Computed values

crystal  symmetry  case  method  remark  result
SiN2  Pa-3  Mg substituting for Si, 1 in 16  r2SCAN  -  a-axis lattice constant 4.468 Å; avg. dopant–NN distance (6 neighbors) 2.040 Å; per-atom volume change ΔV/V0 1.920 %
orthorhombic CaCo2Ga3  Cmcm  Cd_Ga defect (9-fold site), 1 in 12  HSE06  -  ΔE_sub 1.6 eV
Zr3O  P6322  Ni substituting for Zr, 1 in 18  LDA  -  mean density of states in a window of roughly ±0.4 eV centred on EF 0.746 states/eV per atom
rhombohedral ordered In0.5Ga0.5F3  R-3  (11-20) slab, 7.8 Å film  r2SCAN+D3(BJ)-ATM  -  surface formation energy 0.9 J/m^2
6R-TaS2  R3m  Te_S defect (site 1 of 4), 1 in 16  rVV10  doubtful: the cells may differ in a second way, such as a distortion that only some of them made, so their differences needn't come from the stated change  mean density of states in a window of roughly ±0.4 eV centred on EF 0.539 states/eV per atom
Mg2LaY2  Cmcm  (001) surface, 11.0 Å film  vdW-DF-C09  -  E_vac − EF 2.7 eV
HfSn4SSe9  -  P_Se defect (site 2 of 9) in a sheet, 1 in 18  mBEEF  doubtful  E_vac − EF 6.2 eV
hexagonal Cu3Zn  P6_3/mmc  (0001) slab, 8.4 Å film  BEEF-vdW  -  E_vac − EF 5.0 eV